Computed values

With r2SCAN+rVV10, we obtain for the reaction O-H* + MoO2Cl2 → O-MoO2Cl* + HCl at a full inhibitor layer of butylphosphonic acid (bound by BuPO3H2 + OH* → PC4H10O3* + H2O; 4.7 per nm²), less one molecule per cell, on amorphous Ta2O5 with 4.7 OH per nm² (1.27 nm² cell) (remark: one patch of a glass that a learned potential made; the reference layer relaxed to a lower form; the slab has a lower form) a net Bader charge of the reacting H atom at the TS of 0.54 e, a net Bader charge of the reacting Mo atom at the TS of 2.58 e and a net Bader charge of the reacting Cl atom at the TS of -0.62 e. Calculations on the reaction Mo(NtBu)2(NMe2)2 → Mo(NtBu)2(NMe2)* + NMe2* (Mo(NtBu)2(NMe2)2 = bis(tert-butylimido)bis(dimethylamido)molybdenum) at a full inhibitor layer of 3-hexyne (bound by hexyne → C6H9* + ½ H2; 3.3 per nm²), less one molecule per cell, on bare Mo(110) (1.54 nm² cell, gas at 10 Pa) with transition-state theory on r2SCAN+rVV10 (remark: not checked against measurements; a product has no bond to the surface, and might desorb; from a constrained structure, not a true saddle; with estimated vibrations) yield a log10 k$_{r}$ (reverse reaction, k$_{r}$ in s⁻¹) at 250 °C of -6.8. Calculations on the gas-phase dissociation HfEtCl⁻ → HfEt + Cl⁻ with ωB97M-V//ωB97X-D3(BJ) (remark: not checked against measurements) yield a 0 K dissociation energy of 2.41 eV. With ωB97M-V//r2SCAN+rVV10, we obtain for the reaction O-GaEt2* → O-GaHEt* + CH2=CH2 (β-hydride elimination; following O-H* + GaEt3 → O-GaEt2* + C2H6; the grafted Ga is bonded to one O and one OH of the surface) on hydroxylated α-cristobalite SiO$_{2}$(101) with 4.9 single silanols per nm² (surface supercell of 1.63 nm²) (remark: not checked against measurements) an energy of reaction to the separated products of 1.79 eV, a reaction energy to the separated products at the best site found of 1.38 eV, a reaction energy to the adsorbed products, before desorption of 1.34 eV and an E$_{des}$ (product) of 0.45 eV. Calculations on an adatom of Cl on free-standing monolayer 2H-MoTe2 with DFT-HSE06 (remark: such sites, shapes and spins missed their lab check) yield a net spin magnetic moment (q = +1) of 0.0 Bohr magnetons, a separation between the Cl atom and its closest neighbour, Te, for q = +1 of 2.37 Å, a height of chlorine above the surface atomic plane of the 2D layer (charge state +1) of 2.01 Å, an atomic charge of Cl by Bader partitioning, total charge +1 of -0.47 e, a net spin magnetic moment (q = 0) of 1 Bohr magnetons and a separation between the Cl atom and its closest neighbour, Te, for q = 0 of 2.64 Å. With r2SCAN-D4/SMD//B3LYP-D4 with no outer waters, we obtain for the aqueous conversion of [InCl2(OH)(H2O)3] (octahedral, singlet) to [InCl2(OH)(H2O)] (tetrahedral, singlet) (balancing H2O in the liquid state) (remark: not checked against measurements) a standard Gibbs free energy change at 25 °C of 12.3 kJ/mol. Calculations on vanadium incorporated on the Ga sublattice in indium gallium zinc oxide (InGaZnO$_{4}$) (No. 10) (cation-ordered structure, total magnetic moment 1 μB for q = +1 and 2 μB for q = 0) with DFT-HSE06 (remark: the carrier changes its orbital on the way; such barriers missed their lab check, and real ones can be far lower) yield an electron capture barrier E$_{b}$ (classical, CCD, initial charge state q = +1) of 0.13 eV, a Marcus barrier for electron capture in charge state +1 of 0.11 eV and an E$_{b}$ (Marcus), hole capture, q = 0 of 0.33 eV. Calculations on Mn impurity at the fcc Ir Σ9 (221)[1$\bar{1}$0] symmetric tilt GB (substitutional at Ir site, 1.13 solute atoms/nm²) with DFT-PBEsol yield a μ(Mn solute) of 2.67 Bohr magnetons. With optB88-vdW on rev-vdW-DF2 geometries, we obtain for an ordered monolayer of the amine C8H19N (R-NH2 → RNH2*, R = octyl) on adsorbate-free Cu(100) surface (molecules packed at 5.26 per nm², 2 to a cell) (remark: not checked against measurements) a reaction energy per molecule relative to the uncoated surface and gas-phase molecules (negative = favorable) of -1.50 eV. Calculations on cyclo[CCHCHCHCH](ads) on TiSi(210) (Si-terminated, axis convention b < c < a) with rev-vdW-DF2 yield a net Bader charge of the adsorbate of -1.26 e, an adsorption-induced work function change at a coverage of one adsorbate per 0.97 nm² of -0.36 eV and an ω$_{max}$ of the adsorbate (harmonic) of 3144 cm-1. Calculations on F incorporated on the Al sublattice ($\mathrm{F_{Al}}$) in IrAl intermetallic (No. 221) with DFT-r2SCAN yield an Ω$_{rel}$ (supercell size: 216 sites) of -2.6 Å3, a separation between the defect atom and its nearest Ir neighbour of 2.67 Å and a Q$_{Bader}$(F), defect atom of -0.74 e. With ωB97M-V/SMD//B3LYP-D4, we obtain for the aqueous cleavage of the Ge-H bond of Ge(GeH3)F2-H (a cluster model of germanium) by HF2⁻ (3 further explicit waters, etchant at 1 mol/L, associative path) (remark: this method missed its lab check) a complexation free energy at 25 °C (reactant complex minus separated reactants) of 19.5 kJ/mol, a Gibbs free energy of the first intermediate (adduct) relative to the separated reactants at 25 °C of 10.4 kJ/mol, a G$_{rel}$ of intermediate 2 (adduct, 25 °C, reference: reactants at infinite separation) of 62.1 kJ/mol, a Gibbs energy of the third transition state relative to the separated reactants (Ge-H breaks and H transfer, 25 °C) of 108.4 kJ/mol and a ΔG(separated reactants → product complex) at 25 °C of -33.0 kJ/mol. With ωB97M-V//ωB97X-D3(BJ), we obtain for the gas-phase dissociative ionization e⁻ + AlCl(OtBu) → AlCl + OtBu⁺ (rearranged) + 2 e⁻ (remark: not checked against measurements; unsure, as CCSD(T) disagrees) a thermodynamic threshold (T = 0 K) of 8.53 eV. Calculations on Y incorporated on the Zr sublattice ($\mathrm{Y_{Zr}}$) in zircon (ZrSiO$_{4}$) with r2SCAN with HSE06 band edges (remark: a further charge may be stable; this method missed its lab check) yield an upper limit of the stable charge-state range of 0.00 e and a lowest charge state that is stable of -1 e. With ωB97X-D3(BJ), we obtain for gaseous Ru(PH3)⁺ (quartet, cation of: (phosphine)ruthenium) a r(Ru-P) of 2.310 Å. With scalar-relativistic LDA, we obtain for an isolated pair of neutral Sn and Ta atoms (lowest electronic state found, head-on collision, by centre-of-mass energy) (remark: not checked against measurements; lacks spin-orbit coupling, which matters here) an apsis of the collision at 1 eV of 1.965 Å, an apsis of the collision at 3 eV of 1.893 Å, an apsis of the collision at 10 eV of 1.732 Å, an apsis of the collision at 30 eV of 1.509 Å and an apsis of the collision at 100 eV of 1.232 Å.